Computed values

Within MACE-MPA-0 (machine-learned potential), Sr2AlBiO6 (P4/mmm) is found to have a bulk modulus B of 127 GPa.